Computed values

We ran DFT (PBEsol) on the scandium gallium oxide ScGaO₃ (R32) and found that its lattice constant a is 5.154 Å, its lattice constant c is 13.93 Å, its density is 5.059 g/cm³ and its mean distance to the nearest neighbour is 1.994 Å.

When cubic BaTiO₃ (Pm3̄m) (-2% [001] uniaxial strain) is calculated with DFT-LDA, the calculated smallest direct gap is 1.767 eV. Measurements on unstrained BaTiO3 (Pm-3m) find a band gap of 3.41 eV (thermal gap from high-temperature equilibrium conductivity (above 600 C), conductivity minimum vs PO2).

We ran DFT (PBE) on Ca3Ni3In (Pnma) and found that its lattice constant a is 16.27 Å, its lattice constant b is 4.080 Å and its lattice constant c is 8.991 Å.

When a two-dimensional (2D) nanosheet of niobium tungsten selenide NbWSe₄ is calculated with WC, the work function is 5.4 eV.

We ran DFT (PBE) on ordered Sn₀.₅Ge₀.₅O₂ (Cmmm) (-0.8% [100] uniaxial strain) and found that its lowest optical phonon at the zone centre (negative if imaginary) is 117.0 cm⁻¹.

We ran LAK on ordered Ta₀.₁₂₅Nb₀.₈₇₅N (Fmm2) and found that its density of states within about 0.4 eV of the Fermi level is 0.076 states/eV per atom.

We ran r2SCAN meta-GGA on intermetallic MnCoPd₂ (Pmmm) and found that its net moment is 1.7 μB per atom.

When intermetallic Fe₂PtPd (P4/mmm) (NSP calculation) is calculated with DFT (PBE), the volume is 13 Å³ per atom.

When α-Ti (under +3.6% shear between [0001] and [11̄00]) is calculated with DFT (PBEsol), the mean distance to the nearest neighbour is 2.793 Å, the shortest distance from Ti to its first shell of neighbours is 2.793 Å and the longest distance from Ti to its first shell of neighbours is 2.902 Å.

We ran AM05 on the potassium copper iron hydride K₂CuFeH₆ (P4/mmm) and found that its density of states within about 0.2 eV of the Fermi level is 0.437 states/eV per atom, its spin polarisation near the Fermi level is -78.89 % and its largest spin moment on one atom is 1.786 μB.

We ran DFT (PBE) on the titanium arsenide TiAs (P6₃/mmc) and found that its volume is 17 Å³ per atom.

When the lutetium indium tantalum oxide LuInTa₂O₈ (P2) ((001)-plane biaxial strain: +3%, cell clamped out of plane) is calculated with HSE06@PBE, the calculated band gap is 5.2 eV.